Computed values

ZnMe2 adsorbed on bare Rh(111) (coverage 1.01 per nm², reacted: split into ZnCH3 (on Rh) and CH3 (on Rh), 1 Zn-C bond opened) was studied in r²SCAN+rVV10, where its closest bonding distance of adsorbate Zn to surface Rh equals 2.58 Å and its closest bonding distance of adsorbate C to surface Rh equals 2.23 Å.